Compound, Symmetry, System, Functional, Result
orthorhombic Pd2NiTe2(010), "Ibam, No. 72", 16.9 Å slab, r²SCAN, surface energy per unit area 0.19 J/m2
tetragonal La2Rh4ZnGe3, "P-4m2, No. 115", "neutral Rh-on-Ge antisite (4-fold site), 30-atom simulation cell", BEEF-vdW, density of states N(E) averaged over approximately E_F ± 0.4 eV 0.598 states/eV per atom
tetragonal IrNiCu2(110), "P4mm, No. 99", 3.7 Å slab, r²SCAN, work function φ 4.98 eV
In7AlP6As2, R3m, -, vdW-DF3-opt2, theoretical HOMO-LUMO gap 0.160 eV
CoNiCu6, R3m, "(11-20) surface, 6.2 Å film", r²SCAN, surface energy per unit area 1.97 J/m2
monoclinic Ta2CSe2, "C2/m, No. 12", -, r²SCAN+D3(BJ)-ATM, density of states N(E) averaged over approximately E_F ± 0.4 eV 0.216 states/eV per atom
rhombohedral Mo3Se4, "R-3, No. 148", "I incorporated on the Se sublattice (3-fold site), sublattice concentration 1/16", r²SCAN+SOC, substitution energy E_sub 0.04 eV
monoclinic ordered Hg0.125Zn0.875Se0.125Te0.875, "Pm, No. 6", "neutral Zn vacancy (site 2 of 7), 32 atoms per supercell, pure elements as reference", LDA, energy of formation 2.00 eV